Computed values

r²SCAN+rVV10 predicts that EuO (Fm-3m) has a shear modulus of 68 GPa and a Young's modulus of 168 GPa. r2SCAN meta-GGA gives Sr₈MgMn₃Ge₈O₄S₂₄ (I4̄) a shear modulus of 20 GPa and a Young's modulus of 53 GPa. the study of doping limits (r²SCAN, against HSE06's band edges) predicts that ZnBeO2 (Pna21) has a p-type doping limit above the valence-band top of 0.59 eV and a n-type doping limit below the conduction-band bottom of 0.09 eV. r2SCAN meta-GGA gives Sc₂Mg₂Cu (I4/mmm) a volume of 20.7 Å³/atom. r²SCAN+rVV10 gives the (0 0 1) surface plane of La₂Zr₃O₉ (C2/m) (remark: a learned potential puts a cut that couldn't be used 0.25 J/m² lower; the crystal distorts in a learned potential) a semilocal electron affinity of 2.85 eV and a semilocal ionisation energy of 6.72 eV. HSE06 hybrid DFT predicts that stannite CuZn₂GaSe₄ has a complexity factor of the holes in HSE06 of 1.1, a hole mass in HSE06, in the lightest direction of 0.57 mₑ, a hole mass in HSE06, in the heaviest direction of 0.72 mₑ, a least vertical distance from the holes' band to the next, near its edge, in HSE06 of 0.01 eV, an assured complexity factor of the holes in HSE06 of 1.1 and an assured density-of-states mass of the holes in HSE06 of 0.69 mₑ. r²SCAN+U+rVV10 predicts that Cu₇RuV₈O₃₂ (P1) (remark: the magnetic order is undecided) has a largest atomic moment of 0.73 μB, a magnetisation of 0.11 T and a lead of parallel spins over the best other order of 0.0 meV per magnetic atom. r2SCAN meta-GGA predicts that Zr₄CuN₂ (I4/mmm) has a volume of 15.3 Å³/atom. r²SCAN+rVV10 gives Y₄PbS₂ (Cmcm) a net magnetic moment of 0.00 μB/atom. r²SCANh predicts that Ba8CaZn7As8F8 (I-4m2) has a calculated band gap of 1.48 eV. r2SCAN meta-GGA predicts that SrMg8Zn4 (I4/mmm) has a shear modulus of 32 GPa and a Young's modulus of 77 GPa. r2SCAN meta-GGA gives the (1 1 0) surface plane of dihafnium nitride (Hf₂N) (P4₂/mnm) (remark: on (110), next to Hf) a barrier to splitting adsorbed H2 in r2SCAN of 0.01 eV, an energy of H2's fragments side by side in r2SCAN of -2.35 eV and a transition-state energy for splitting H2 in r2SCAN of -0.33 eV.